{"formula": "Cl on O's site in amorphous In-Ga-Zn oxide (In:Ga:Zn = 2:1:1)", "case": "at an O site originally bonded to In at 2.02 Å, In at 2.06 Å, In at 2.12 Å", "xc": "DD-PBE0", "remark": "a learned potential made the glass; not checked against measurements; one site in one model", "Fermi level, counted upwards from the conduction band minimum, at which the ion takes two electrons and parts into a neutral O vacancy and a distant ion (charge +1) [eV]": -0.03}
{"formula": "Cl on O's site in amorphous InGaZnO4 of low density (4.75 g/cm³)", "case": "at an O site originally bonded to Zn at 2.06 Å, In at 2.07 Å, In at 2.09 Å", "xc": "DD-PBE0", "remark": "a learned potential made the glass; not checked against measurements; one site in one model; includes a lasting rearrangement of the glass", "Fermi level, counted upwards from the conduction band minimum, at which the ion takes two electrons and parts into a neutral O vacancy and a distant ion (charge +1) [eV]": -1.26}
{"formula": "chlorine-on-oxygen substitutional defect in amorphous indium-gallium-zinc oxide (In:Ga:Zn molar ratio of 1:3:2)", "case": "mean over sites", "xc": "DD-PBE0", "remark": "a learned potential made the glass; not checked against measurements", "Fermi level, counted upwards from the conduction band minimum, at which the ion takes two electrons and parts into a neutral O vacancy and a distant ion (charge +1) [eV]": -0.44}
{"formula": "F on O's site in amorphous In-Ga-Zn oxide (In:Ga:Zn = 4:2:3)", "case": "mean over sites", "xc": "HISS", "remark": "a learned potential made the glass; not checked against measurements; some of the neutral vacancies are shallow in r2SCAN, and may ionise in a larger cell", "Fermi level, counted upwards from the conduction band minimum, at which the ion takes two electrons and parts into a neutral O vacancy and a distant ion (charge +1) [eV]": 0.42}